CaTaIr in P4/nmm | DFT-LDA | DOS within ~0.2 eV of E_F 0.680 states/eV per atom
Hf3TaC4 in Pmmm | HSE | DOS within ~0.2 eV of E_F 0.160 states/eV per atom
Ag2CuIn in Imm2 | GGA-PBEsol | DOS within ~0.2 eV of E_F 0.295 states/eV per atom | average Fermi velocity 11.80 10⁵ m/s | Voigt–Reuss–Hill shear modulus 23.45 GPa | isotropic Young's modulus in the Voigt–Reuss–Hill (VRH) scheme 65.76 GPa | isotropically averaged Drude plasma energy 8.636 eV | ρ × λ (directional average) 8.420 10⁻¹⁶ Ω m²
FeIr2Al3 in P4/mmm | BLYP | DOS within ~0.2 eV of E_F 0.487 states/eV per atom | maximum atom-resolved spin moment 0.003 Bohr magnetons
Ag2Cu5Al in I4/mmm, on the lattice of Ag2Zn5Al | r2SCAN+SOC | DOS within ~0.2 eV of E_F 0.255 states/eV per atom
MnCoPtNi in Pmmm | DFT-LDA | DOS within ~0.2 eV of E_F 1.442 states/eV per atom | average Fermi velocity 2.362 10⁵ m/s | spin polarisation in the vicinity of the Fermi level -2.25 % | maximum atom-resolved spin moment 3.176 Bohr magnetons
SrPbCu2O2Se2 in P3m1, constrained to the SrPbCu2O2S2 lattice | HSEsol+SOC | DOS within ~0.2 eV of E_F 0.469 states/eV per atom
HfZrAg2Cu2Al2 in P-4m2 | WC | DOS within ~0.2 eV of E_F 0.343 states/eV per atom
Nb2CSi in Pmn21 | r²SCAN | DOS within ~0.2 eV of E_F 0.348 states/eV per atom
V4Ni in C2/m, (001) biaxial strain, ε = +3% | MS-B86bl | DOS within ~0.2 eV of E_F 1.014 states/eV per atom
Heusler MnFe2Si, under +2.4% shear between [110] and [001] | optB86b-vdW | DOS within ~0.2 eV of E_F 1.020 states/eV per atom | average Fermi velocity 1.290 10⁵ m/s | spin polarisation in the vicinity of the Fermi level 98.40 % | maximum atom-resolved spin moment 2.439 Bohr magnetons
ordered Al0.25In0.75P in Pm-3m | MVS | DOS within ~0.2 eV of E_F 0.442 states/eV per atom
NbGe2 in I4/mmm | r²SCAN | DOS within ~0.2 eV of E_F 0.292 states/eV per atom | average Fermi velocity 7.382 10⁵ m/s | Voigt–Reuss–Hill shear modulus 125.6 GPa | isotropic Young's modulus in the Voigt–Reuss–Hill (VRH) scheme 295.7 GPa | elastic tensor component C11 249.3 GPa | elastic tensor component C12 118.2 GPa
Au6CdAg in Cmmm | r²SCAN | DOS within ~0.2 eV of E_F 0.268 states/eV per atom
A15 Ta3Au in Pm-3n | SCAN+rVV10 | DOS within ~0.2 eV of E_F 1.363 states/eV per atom
L21 ScPt2In | r²SCAN | DOS within ~0.2 eV of E_F 0.423 states/eV per atom | average Fermi velocity 7.946 10⁵ m/s | isotropically averaged Drude plasma energy 6.423 eV | ρ × λ (directional average) 9.771 10⁻¹⁶ Ω m²
Ni2CuAl in P4/mmm | HSE | DOS within ~0.2 eV of E_F 0.170 states/eV per atom | average Fermi velocity 6.762 10⁵ m/s
AgSbSn2 in P4/mmm | GGA-PBEsol | DOS within ~0.2 eV of E_F 0.530 states/eV per atom | average Fermi velocity 9.285 10⁵ m/s
Ti6HfAl in P-6m2, -0.5% biaxial strain in the (0001) plane | GGA-PBEsol | DOS within ~0.2 eV of E_F 0.896 states/eV per atom | elastic strain energy 0.497 meV per atom | average in-plane normal stress (+ tensile, − compressive) -1.072 GPa
Ba2SrRuO6 in I4/m | PBEsol+SOC (remark: not the ground state) | DOS within ~0.2 eV of E_F 0.541 states/eV per atom | maximum atom-resolved spin moment 1.214 Bohr magnetons | magnitude of the largest atomic orbital magnetic moment 0.068 Bohr magnetons
TiTa3Si2 in Fmm2, +1% biaxial strain in the (001) plane | MS-PBEl | DOS within ~0.2 eV of E_F 0.599 states/eV per atom
Pt3TeS3Se2 in P3m1 | r2SCAN+rVV10+SOC | DOS within ~0.2 eV of E_F 0.114 states/eV per atom
Au2Cu3In in P-6m2, on the lattice of Au2Ag3In | r²SCAN (remark: doubtful: a control may not isolate what it is meant to, or may not be quite as described) | DOS within ~0.2 eV of E_F 0.302 states/eV per atom | isotropically averaged Drude plasma energy 7.200 eV | unscreened plasma energy in the basal plane 7.713 eV | c-axis Drude plasma frequency 6.044 eV | ρ × λ (directional average) 10.47 10⁻¹⁶ Ω m² | bulk resistivity × MFP, basal plane 9.046 10⁻¹⁶ Ω m²
Co2Si in Fm-3m, on the lattice of Ir2Si | HSE | DOS within ~0.2 eV of E_F 0.500 states/eV per atom | spin polarisation in the vicinity of the Fermi level -33.17 % | maximum atom-resolved spin moment 1.798 Bohr magnetons
Ge2TeSe4S2 in C2 | rVV10 | DOS within ~0.2 eV of E_F 0.181 states/eV per atom
HfCuIn in P63mc | HSEsol | DOS within ~0.2 eV of E_F 0.179 states/eV per atom
CaLaSe2 in P4/mmm | r²SCAN | DOS within ~0.2 eV of E_F 0.331 states/eV per atom | average Fermi velocity 7.206 10⁵ m/s | Voigt–Reuss–Hill shear modulus 36.84 GPa | isotropic Young's modulus in the Voigt–Reuss–Hill (VRH) scheme 92.43 GPa | elastic tensor component C11 110.4 GPa | elastic tensor component C12 61.36 GPa
ZrTaSi in I4/mmm, +4.5% shear strain between [001] and [100] | optB88-vdW | DOS within ~0.2 eV of E_F 0.528 states/eV per atom | elastic strain energy 9.061 meV per atom | shear stress 3.499 GPa
MoIr5 in Cmmm, constrained to the CrIr5 lattice | GGA-PBEsol | DOS within ~0.2 eV of E_F 0.695 states/eV per atom
Rh2Ni2Mg3In in Fmmm, +3% biaxial strain in the (100) plane | HSE03 | DOS within ~0.2 eV of E_F 0.209 states/eV per atom | elastic strain energy 16.10 meV per atom | average in-plane normal stress (+ tensile, − compressive) 5.794 GPa
Ti3S2Se3Te in P3m1, under +1.8% shear between [11-20] and [1-100] | r2SCAN+rVV10 | DOS within ~0.2 eV of E_F 0.290 states/eV per atom | elastic strain energy 1.092 meV per atom | shear stress 0.862 GPa
CoAl2 in Fm-3m | WC | DOS within ~0.2 eV of E_F 0.627 states/eV per atom | average Fermi velocity 5.663 10⁵ m/s